DFT results

| crystal | space group | case | theory | remark | result |
|---|---|---|---|---|---|
| Mg₂TiSiO₆ | R3, no. 146 | - | RPBE | - | hole effective mass (harmonic mean over directions) 1.689 m_e |
| Ge2SiN4 | Cc | -1% uniaxial strain along [010] | LDA | doubtful | hole effective mass (harmonic mean over directions) 1.369 m_e |
| Si₂GeN₄ | P2₁/m, no. 11 | uniaxial strain ∥ [100]: +2%, transverse dimensions constant | PBE | - | hole effective mass (harmonic mean over directions) 1.148 m_e |
| tetragonal copper tetraiodomercurate | - | uniaxial strain ∥ [110]: +2.4%, transverse dimensions constant | GFN1-xTB (tight binding) | - | hole effective mass (harmonic mean over directions) 1.584 m_e; E_strain 2.116 meV/atom; tension-positive uniaxial stress 0.822 GPa |
| HfS₂ (hafnium(IV) sulfide) | - | two-dimensional crystal | rev-vdW-DF2 | - | hole effective mass (harmonic mean over directions) 0.262 m_e |
| Hf₃Si₃N₈ | R3, no. 146 | - | LDA | - | hole effective mass (harmonic mean over directions) 1.424 m_e |
| SnGeSi₂O₈ | P1, no. 1 | under uniaxial strain of -0.75% in the [001] direction | r2SCAN | doubtful | hole effective mass (harmonic mean over directions) 6.139 m_e |
| GeSi9 | I-4 | on the lattice of SnSi9 | PBEsol | - | hole effective mass (harmonic mean over directions) 0.198 m_e |
| K₃B₂Ta₂NbO₁₂ | Amm2, no. 38 | - | r2SCAN | doubtful | hole effective mass (harmonic mean over directions) 3.058 m_e |
| SnPtS₄ | P3m1, no. 156 | - | r2SCAN | - | hole effective mass (harmonic mean over directions) 1.056 m_e |
| SnSSe | - | two-dimensional crystal | PBE | - | hole effective mass (harmonic mean over directions) 0.419 m_e; average in-plane Young's modulus Y2D 59.90 N/m |
| KLaSn2O6 | P4/mmm | - | LAK | doubtful | hole effective mass (harmonic mean over directions) 1.931 m_e |
| W₂SSe₃ | - | two-dimensional crystal, uniaxial strain εyy = +1%, y in-plane and ⊥ shortest lattice vector | PW91 | - | hole effective mass (harmonic mean over directions) 0.429 m_e |
| willemite-II trisilicon tetranitride | I-43d, no. 220 | under uniaxial strain of +1.5% in the [111] direction | PBEsol | doubtful | hole effective mass (harmonic mean over directions) 1.296 m_e |
| MgSnN₂ (magnesium tin nitride) | I-42d, no. 122 | - | PBEsol | - | hole effective mass (harmonic mean over directions) 0.346 m_e; Hill shear modulus 59.25 GPa; polycrystalline Young's modulus (Hill) 154.1 GPa; second-order elastic constant C11 167.0 GPa; second-order elastic constant C12 103.8 GPa |
| ScGaAlN₃ | I4mm, no. 107 | (001) in-plane biaxial strain of -3%, no out-of-plane cell relaxation | LDA | - | hole effective mass (harmonic mean over directions) 0.254 m_e; E_strain 31.43 meV/atom; mean in-plane normal stress in the tension-positive convention -19.21 GPa |